Computed values

PrCo₂Al₈ (space group Pbam, #55) by DFT-r2SCAN => shear modulus G 77 GPa, tensile modulus 187 GPa